[HSE06] AlCo3CuW (I4/mmm) (remark: doubtful: it relaxed to a cell whose proportions differ from the given one's by over 8%): energy of formation = -0.1 eV per atom